Q: What does DFT-PBEsol give for the (100) surface of UPb2 (space group Cmmm) (4.5 Å film)?
A: The surface energy is 0.7 J m⁻².